First-principles data

compound & symmetry & system & functional & remark & result \\
\hline
amorphous SiO2 of ordinary density, built by bond switching & - & one triplet O2 molecule, at one cell's lowest site, centred 3.07 Å from the nearest atom of the undisturbed glass, closest contact O to O 2.97 Å & PBE0-D3(BJ) on r2SCAN+rVV10 geometries & not checked against measurements; the glass is a bond-switching model; the search can miss sites where the gas takes an electron or reacts & dissolution energy (referenced to the free gas, negative if favorable) -0.20 eV \\
low-density amorphous SiO$_{2}$ with a single Li interstitial & - & charge state +1, E$_{F}$ at midgap, averaged over the lowest-energy site of each cell & HSE06 on r2SCAN geometries & not checked against measurements; the glass is a bond-switching model & solution energy relative to an isolated Li atom -3.48 eV \\
titanium silicide TiSi$_{2}$ & Fddd, orthorhombic & Rh substituting for Si ($\mathrm{Rh_{Si}}$), element-rich limits at μ$_{i}$ = μ$_{i}$(pure element) or where a vacancy formation energy reaches zero, other compounds neglected & optB86b-vdW on r2SCAN geometries & not checked against measurements & solution energy of Rh under Ti-rich conditions, relative to bulk Rh 0.09 eV; solution energy of Rh under Si-rich conditions, relative to bulk Rh 0.92 eV \\
TiAl3 & I4/mmm & Na on Ti's site & RPBE on r2SCAN geometries & not checked against measurements & heat of solution of sodium (references: bulk Na and bulk Ti) 2.85 eV \\
tungsten nitride WN & Pm-3m, cubic & Al substituting for W ($\mathrm{Al_{W}}$) & r2SCAN & not checked against measurements & heat of solution of aluminum (references: bulk Al and bulk W) 0.63 eV \\
CuAl$_{2}$ intermetallic & I4/mcm, tetragonal & Br bound to the Al vacancy, Br adjacent to 6 Al and 4 Cu, including the cost of creating the Al vacancy, relative to gas-phase Br$_{2}$ and pure aluminum & RPBE on rescaled r2SCAN geometries & not checked against measurements & solution energy E$_{sol}$ excluding zero-point energy 1.92 eV; ΔE$_{sol}$ (with r2SCAN ZPE correction) 1.93 eV \\
titanium tantalum nitride TiTaN$_{2}$ & I4$_{1}$/amd, tetragonal & Co substituting for Ti ($\mathrm{Co_{Ti}}$), alloy with an ordered atomic arrangement & RPBE on r2SCAN geometries & not checked against measurements & heat of solution of cobalt (references: bulk Co and bulk Ti) 3.48 eV \\
tantalum carbide TaC & Fm-3m, cubic & Al substituting for Ta ($\mathrm{Al_{Ta}}$), element-rich limits at μ$_{i}$ = μ$_{i}$(pure element) or where a vacancy formation energy reaches zero, other compounds neglected & RPBE on r2SCAN geometries & not checked against measurements & solution energy of Al under Ta-rich conditions, relative to bulk Al 0.69 eV; solution energy of Al under C-rich conditions, relative to bulk Al 0.28 eV \\
amorphous hydrogenated silicon carbonitride (a-SiCN:H) containing 21 at.% hydrogen (Si$_{46}$N$_{32}$C$_{26}$H$_{28}$ model) & - & one CO molecule, lowest-energy site in one cell, centered 2.35 Å from the nearest atom of the pristine glass, shortest contact C–H 2.28 Å & r2SCAN+rVV10 & not checked against measurements; the glass is a bond-switching model; for the intact gas, which may also react with the glass & dissolution energy (referenced to the free gas, negative if favorable) -0.20 eV; E$_{sol}$(with ZPE) − E$_{sol}$(without ZPE) 0.04 eV \\
H-free a-SiO_xC_y with 9 at.% C (cell composition Si$_{42}$C$_{10}$O$_{64}$) & - & one N2 molecule, lowest-energy site in one cell, centered 3.24 Å from the nearest atom of the pristine glass, shortest contact N–O 3.20 Å & PBE0-D3(BJ) on r2SCAN+rVV10 geometries & not checked against measurements; the glass is a bond-switching model; for the intact gas, which may also react with the glass & dissolution energy (referenced to the free gas, negative if favorable) -0.30 eV \\
organosilicate glass (SiCOH) with two methyl groups to three Si (modelled as Si27C18O45H54) & - & one CH4 molecule, at one cell's lowest site, centred 2.58 Å from the nearest atom of the undisturbed glass, closest contact H to H 2.34 Å & rev-vdW-DF2 on r2SCAN+rVV10 geometries & not checked against measurements; the glass is a bond-switching model & dissolution energy (referenced to the free gas, negative if favorable) -0.17 eV \\
NbAl$_{3}$ intermetallic & I4/mmm, tetragonal & F at an interstitial site ($\mathrm{F_{i}}$), lowest-energy site, F coordinated by 2 Al and 1 Nb, F from HF with H$_{2}$ as by-product & PBEsol on rescaled r2SCAN geometries & not checked against measurements & solution energy E$_{sol}$ excluding zero-point energy 2.26 eV; ΔE$_{sol}$ (with r2SCAN ZPE correction) 2.21 eV \\
added Ru atom in a-Al$_{3}$O$_{3}$N & - & charge state +2, E$_{F}$ at midgap, averaged over the lowest-energy site of each cell & HSE06 on r2SCAN geometries & not checked against measurements; a learned potential made the glass & solution energy relative to an isolated Ru atom -2.26 eV \\
ZrN & Fm-3m & Pt on Zr's site & r2SCAN & not checked against measurements & heat of solution of platinum (references: bulk Pt and bulk Zr) 5.21 eV \\
molybdenum phosphide MoP & P-6m2, hexagonal & Ru substituting for Mo ($\mathrm{Ru_{Mo}}$) & optB86b-vdW on r2SCAN geometries & not checked against measurements & heat of solution of ruthenium (references: bulk Ru and bulk Mo) 0.92 eV \\
an extra Ru atom in amorphous ZrO2 & - & charge +4, Fermi level at mid-gap, mean over cells' lowest sites & HSE06 on r2SCAN geometries & not checked against measurements; a learned potential made the glass & solution energy relative to an isolated Ru atom -3.79 eV \\